Computed values

We ran DFT-PBEsol on Ti2ReIr2CoAl2 (P-4m2) and found that its total magnetic moment per atom is 0.01 Bohr magnetons per atom.
We ran rVV10 on chlorogermane (GeH₃Cl) (No. 36) (remark: doubtful) and found that its hole conductivity effective mass (directional harmonic mean) is 1.227 m_e.
When ordered Ta₀.₅Nb₀.₅N (No. 6) (Pm order with 42% unlike pairs) is calculated with SevenNet-0 (machine-learned potential), the enthalpy of formation is -0.93 eV atom⁻¹.
When C₁₆H₁₀ZnN₄O₂ (No. 2) (+2.4% uniaxial strain along [100]) is calculated with HSE06+D3, the calculated E_gap is 3.46 eV.
We ran DFT-PBEsol on Cu₃CoPt₄O₈ (No. 166) and found that its atomic volume is 10.7 A^3/atom.
When Mn₃Se₄ (No. 227) is calculated with DFT-PBEsol, the enthalpy of formation is -0.37 eV atom⁻¹.
When TiTa2CrN4 (R3m) is calculated with DFT (LDA), the calculated E_gap is 0.00 eV.
We ran MACE-MPA-0 (machine-learned potential) on CuCrTe2 (Cm) (remark: not the ground state) and found that its bulk modulus B0 is 61 GPa.
When Ni₅Pd₂Co₅ (No. 12) (-3% biaxial strain in the (010) plane) is calculated with DFT-PBEsol, the atomic volume is 10.8 A^3/atom.
We ran DFT-PBEsol on AgInAl2Te4 (I-4) and found that its density of electronic states g(E) within roughly 0.2 eV on either side of the Fermi level is 0.088 states/eV per atom.
When TiY₄N₅ (No. 87) is calculated with DFT-PBEsol, the enthalpy of formation is -1.81 eV atom⁻¹.
We ran BLYP on AlNiCoTa (No. 216) and found that its density of electronic states g(E) within roughly 0.2 eV on either side of the Fermi level is 1.035 states/eV per atom and its average Fermi velocity is 2.191 10⁵ m/s.